First-principles data

Formula & Case & Theory & Remark & avg. bond length (stretching bonds) [Å] \\
\hline
α-cristobalite SiO2(101) with 4.9 single silanols per nm² & band of the O-H stretch of weakly hydrogen-bonded OH bonded to Si (mixed with the O-H stretch of weakly hydrogen-bonded OH bonded to La and Si; one mode per cell) at the reacting site after the step La-O-H* + Hf(NMe2)4 → La-O-Hf(NMe2)3* + HNMe2 (earlier: LaCp3 binds at O-H and loses Cp as CpH, then H2O replaces the grafted group's Cp with OH, releasing CpH (twice)), 1.6 nm² cell & PBEsol & another conformer than in r2SCAN+rVV10; other bonds also changed, which the equation doesn't show; the product may have lower forms & 0.985 \\
(0001) surface of β-Si3N4 bearing 6.0 NH2 and 6.0 NH per square nanometer & band of the antisymmetric N-H stretch of hydrogen-bonded NH2 bonded to Ru and Si (one mode per cell) at the reacting site after the step Ru(chd)(CO)3 → Ru(chd)(CO)2* + CO (chd = 1,3-cyclohexadiene), 1.5 nm² cell & rev-vdW-DF2 & the product may have lower forms & 1.029 \\
Si(100)-(2×1) surface made up of H–Si–Si–OH dimers with all OH groups on one side of the row & band of the Mo-O stretch of O bonded to Mo and Si (mixed with the Si-O stretch of O bonded to Mo and Si; one mode per cell) at the reacting site before the step O-H* + O-MoO2Cl* → (O)2MoO2* + HCl (earlier: MoO2Cl2 binds at O-H and loses Cl as HCl), 1.2 nm² cell & PBEsol & another conformer than in r2SCAN+rVV10 & 1.830 \\
bare molybdenum (110) substrate & band of the Al-C stretch of CH3 bonded to Al (one mode per cell) at the reacting site after the step AlMe3 → AlMe2* + Me*, 1.1 nm² cell & PBEsol & the product may have lower forms & 1.967 \\
hydroxylated α-Al2O3(0001) surface with 15.3 bridging OH groups per nm² & band of the Al-O stretch of OH bonded to two Al (mixed with the bend of OH bonded to two Al; 3 modes per cell) at the reacting site after the step O-H* + MoCl5 → O-MoCl4* + HCl, 1.4 nm² cell & rev-vdW-DF2 & the product may have lower forms & 1.797 \\